Simulation summary

Crystal; Symmetry; Theory; Remark; Static k value
monoclinic Hg₂CdS₂Se; C2, monoclinic; DFT-PBEsol; doubtful; 21.0